First-principles data

crystal	system	functional	remark	⁶⁹Ga principal hyperfine coupling constant (smallest in magnitude) [MHz]	⁶⁹Ga A-tensor eigenvalue of intermediate magnitude [MHz]	⁶⁹Ga principal hyperfine coupling constant (largest in magnitude) [MHz]
wurtzite gallium nitride	Mn-Sc pair (Mn_Ga–Sc_Ga), charge -1, spin 5/2, about Cs symmetry, nucleus: Ga with 4 N at 1.91 to 1.96 Å, 3.21 Å from the atom with the most spin, mean of 4 alike	DFT-HSE06	the isotropic part lacks core polarization	8.84	9.51	11.0